Simulation summary

According to BEEF-vdW, monoclinic thallium copper oxide (Tl3CuO2) (No. 15) has a cell volume per atom of 24.6 Å^3/atom.

According to r2SCAN+rVV10, monoclinic CaSnSb2Br4 (No. 11) has a cell volume per atom of 33.8 Å^3/atom.

According to r2SCAN+rVV10, tetragonal thallium telluride (TlTe2) (No. 139) has a cell volume per atom of 36.4 Å^3/atom.

According to r²SCAN, hexagonal BaPd intermetallic (No. 194) has a cell volume per atom of 31.1 Å^3/atom.

At the r2SCAN+rVV10 level, monoclinic SrAsBr (No. 11) shows a cell volume per atom of 27.3 Å^3/atom.

At the r2SCAN+rVV10 level, trigonal PbGe5Te6 (No. 156) shows a cell volume per atom of 28.2 Å^3/atom.

According to r2SCAN+rVV10, tetragonal YbB2S4 (No. 97) has a cell volume per atom of 17.2 Å^3/atom.

At the r2SCAN+rVV10 level, orthorhombic barium germanate (No. 19) shows a cell volume per atom of 16.7 Å^3/atom.